Simulation summary

vdW-DF-C09 predicts that Sb₁₀Se₃ (R3̄m, No. 166) has a density of states N(E) averaged over approximately EF ± 0.4 eV of 0.175 states/eV per atom.